unsupported 6-cation-layer Hf₀.₅Zr₀.₅O₂ (001) slab cleaved from the monoclinic P21/c phase, cations ordered in alternating Hf and Zr planes, 2 H₂O per surface, in-plane cell area 27 Å² by r2SCAN+rVV10 (remark: not checked against measurements; sensitive to the arrangement of H) => bond length averaged over cation layer 1 counting inward from the surface with the higher vacuum level E_vac 2.139 Å, bond length averaged over cation layer 2 counting inward from the surface with the higher vacuum level E_vac 2.132 Å, bond length averaged over cation layer 3 counting inward from the surface with the higher vacuum level E_vac 2.133 Å, bond length averaged over cation layer 4 counting inward from the surface with the higher vacuum level E_vac 2.133 Å, bond length averaged over cation layer 5 counting inward from the surface with the higher vacuum level E_vac 2.132 Å, bond length averaged over cation layer 6 counting inward from the surface with the higher vacuum level E_vac 2.139 Å
unsupported 4-cation-layer ZrO₂ (100) slab cleaved from the monoclinic P21/c phase, pristine surface by r2SCAN+rVV10 (remark: not checked against measurements) => layer-averaged bond length for cation layer 1 (layer 1 outermost, both faces averaged) 2.085 Å, layer-averaged bond length for cation layer 2 (layer 1 outermost, both faces averaged) 2.140 Å
unsupported (111) nanosheet comprising 5 cationic layers of orthorhombic Pca21-HfO₂, spontaneous polarization along c, positive termination gains 1 Cl⁻ and negative termination gains 1 H⁺, both per 45 Å² by r2SCAN+rVV10 (remark: not checked against measurements) => average bond length in cation layer 1 from the positive polar surface 2.151 Å, average bond length in cation layer 2 from the positive polar surface 2.131 Å, average bond length in cation layer 3 from the positive polar surface 2.131 Å, average bond length in cation layer 4 from the positive polar surface 2.130 Å, average bond length in cation layer 5 from the positive polar surface 2.109 Å